Q: What does r²SCAN give for Sc4PtNi2Al [R-3m] (-1.5% biaxial strain in the (0001) plane)?
A: The strain perpendicular to the (0001) plane is 1.487 %.